Simulation summary

C2H6N10S2 [P-1] was studied in HISS, where its calculated minimum direct energy gap equals 3.741 eV.

W2Nb2C3 [C2/m] was studied in PET-MAD-S 1.6 (machine-learned potential), where its V/N equals 11.8 Å^3/atom.

Within r2SCAN meta-GGA, Ti3W [Immm, #71] is found to have a density of 8.129 g/cm3, an average nearest-neighbor distance of 2.660 Å, an a of 3.213 Å, a unit cell dimension b of 4.557 Å, a cell length c of 9.138 Å and a mean bond length between the Ti site and its 14 nearest neighbours of 2.986 Å.

Ta8Ru [I4/mmm, #139] ((100)-plane biaxial strain: -3%) was studied in DFT (PBEsol), where its DOS near E_F (about ±0.2 eV) equals 0.940 states/eV per atom, its strain energy equals 30.90 meV atom⁻¹ and its average in-plane normal stress (+ tensile, − compressive) equals -9.801 GPa.

LaSnSbO6 [P312, #149] was studied in TM, where its calculated energy gap equals 3.37 eV.

Within MACE-MPA-0 (machine-learned potential), Pt5InGe [P4/mmm] (+0.75% biaxial strain in the (001) plane) is found to have a V/N of 16.7 Å^3/atom.

Within SCAN, ordered Cs0.75Rb0.25Br [Im-3m, #229] is found to have a calculated minimum direct energy gap of 4.919 eV.

VGeO4 [Pmmn, #59] was studied in DFT (PBEsol), where its V/N equals 9.6 Å^3/atom.